Computed values

We ran r2SCAN on Ga2AlAs2Sb (Imm2) and found that its electron effective mass m* is 0.07 m_0. When In2Al4Sb3As3 (Cm) is calculated with PBEsol, the electron effective mass m* is 0.06 m_0. When Sr2TiSnO6 (Amm2) is calculated with r2SCAN, the electron effective mass m* is 0.59 m_0. We ran PBEsol on MgZn3S2Se2 (P3m1) (+2% uniaxial strain parallel to [1-100]) and found that its electron effective mass m* is 0.15 m_0. When Li2TaNbO6 (R3) (+2.25% (11-20) biaxial strain) is calculated with PBE, the electron effective mass m* is 0.99 m_0. We ran PBEsol on KAuRe2O8 (I-4) and found that its electron effective mass m* is 0.69 m_0. When PbTi2SnO6 (P4mm) is calculated with LAK (remark: doubtful), the electron effective mass m* is 1.19 m_0. When WMoS2Se2 (P3m1) is calculated with GFN1-xTB (tight binding), the electron effective mass m* is 0.97 m_0.